Computed values

| Compound | Symmetry | Case | Theory | Remark | Result | observed |
|---|---|---|---|---|---|---|
| In₂S₃ | Cmc2₁, no. 36 | freestanding sheet, 1 layer | HSEsol | - | computed Eg^dir 2.832 eV | bulk In2S3 (β, I41/amd): smallest direct gap = 2.03 eV (300 K, optical) |
| Mn5Si3-type Y₅Si₃ | - | Pb(Y) defect (8-fold site), 1 in 30 | SevenNet-l3i5 (machine-learned potential) | - | energy of substitution 1.5 eV | - |
| Zr₄Ru | I4/m, no. 87 | neutral V(Ru) defect, 25-atom cell | LDA | - | electronic DOS in a window of about ±0.4 eV centered on the Fermi energy 1.139 states/eV per atom | - |
| CaFeIrP₂ | I4̄m2, no. 119 | Sb(P) defect, 1 in 10 | PBEsol | doubtful: it relaxed to a cell whose proportions differ from the given one's by over 8% | energy of substitution 2.0 eV | - |
| Au₂InSn | R3m, no. 160 | (112̄0) surface, 5.9 Å film | LDA | - | WF 4.5 eV | - |
| InGaP2 | P3m1 | neutral In vacancy, 36-atom cell | PBE0 | - | largest atomic spin magnetic moment 0.131 μ_B | - |
| La₈Ir₃ | R3̄, no. 148 | (0001) surface, 8.1 Å film | PBEsol | - | electronic DOS in a window of about ±0.2 eV centered on the Fermi energy 1.052 states/eV per atom | - |
| Cs₂MoBr₆ | Fm3̄m, no. 225 | S(Br) defect, 1 in 24 | r2SCAN+rVV10 | - | electronic DOS in a window of about ±0.4 eV centered on the Fermi energy 0.249 states/eV per atom; spin polarization around the Fermi energy 99.07 %; total spin magnetic moment of the cell 7 μ_B; largest atomic spin magnetic moment 1.634 μ_B | - |